When Fe₃Al₂Si₃O₁₂ (No. 230) is calculated with r²SCAN0, the ΔH_f is -2.82 eV per atom. When Fe3Al2Si3O12 (Ia-3d) is measured, the formation enthalpy is -5249.8 kJ/mol (almandine, 298 K, calorimetry).